First-principles data

LDA predicts that NaCaP (F-43m, No. 216) has a νH of 0.253, a longitudinal sound speed in the polycrystalline material of 6.017 km/s, a polycrystalline shear wave velocity of 3.461 km/s and a Debye characteristic temperature from elastic data of 394.5 K.

HSE06 gives MgHfCoGa (F-43m) a νH of 0.328, a longitudinal sound speed in the polycrystalline material of 4.590 km/s, a polycrystalline shear wave velocity of 2.321 km/s and a Debye characteristic temperature from elastic data of 309.4 K.

PBEsol predicts that TaPtGa (F-43m) has a νH of 0.328, a longitudinal sound speed in the polycrystalline material of 4.637 km/s, a polycrystalline shear wave velocity of 2.345 km/s and a Debye characteristic temperature from elastic data of 298.9 K.

PBEsol+SOC gives LaAlCl6 (Fm-3m) a νH of 0.326, a longitudinal sound speed in the polycrystalline material of 5.114 km/s, a polycrystalline shear wave velocity of 2.600 km/s and a Debye characteristic temperature from elastic data of 272.2 K.

PBEsol gives TiTaB2 (Amm2) a νH of 0.182, a longitudinal sound speed in the polycrystalline material of 7.473 km/s, a polycrystalline shear wave velocity of 4.660 km/s and a Debye characteristic temperature from elastic data of 693.5 K.

PBEsol predicts that IrAgCu2 (Pmm2, No. 25) has a νH of 0.382, a longitudinal sound speed in the polycrystalline material of 4.446 km/s, a polycrystalline shear wave velocity of 1.944 km/s and a Debye characteristic temperature from elastic data of 274.2 K.

HSE06 gives ScPt7 (Fm-3m, No. 225) a νH of 0.383, a longitudinal sound speed in the polycrystalline material of 4.129 km/s, a polycrystalline shear wave velocity of 1.800 km/s and a Debye characteristic temperature from elastic data of 243.1 K.

r²SCAN gives Mo3Cu (Pm-3n, No. 223) a νH of 0.318, a longitudinal sound speed in the polycrystalline material of 6.245 km/s, a polycrystalline shear wave velocity of 3.226 km/s and a Debye characteristic temperature from elastic data of 440.1 K.

PBEsol gives Sc3SnO (Pm-3m, No. 221) a νH of 0.343, a longitudinal sound speed in the polycrystalline material of 5.525 km/s, a polycrystalline shear wave velocity of 2.699 km/s and a Debye characteristic temperature from elastic data of 351.1 K.

PBEsol predicts that MgGa5O8 (F-43m, No. 216) has a νH of 0.333, a longitudinal sound speed in the polycrystalline material of 6.849 km/s, a polycrystalline shear wave velocity of 3.424 km/s and a Debye characteristic temperature from elastic data of 518.8 K.

HSE06 gives IrRh7 (Fm-3m) a νH of 0.248, a longitudinal sound speed in the polycrystalline material of 6.305 km/s, a polycrystalline shear wave velocity of 3.651 km/s and a Debye characteristic temperature from elastic data of 506.1 K.

PBEsol gives germanium oxide (Pa-3, No. 205) a νH of 0.251, a longitudinal sound speed in the polycrystalline material of 8.338 km/s, a polycrystalline shear wave velocity of 4.809 km/s and a Debye characteristic temperature from elastic data of 772.3 K. Experiment gives GeO2 (amorphous) a Poisson's ratio of 0.21. Experiment gives GeO2 (rutile, P42/mnm) a longitudinal speed of sound of 8.56 km/s (293 K, Hill average of single-crystal elastic constants, ultrasonic pulse), a transverse speed of sound of 4.902 km/s (293 K, Hill average of single-crystal elastic constants, ultrasonic pulse) and a Debye temperature of 773.3 K (293 K, from elastic constants, Hill average of single-crystal elastic constants, ultrasonic pulse).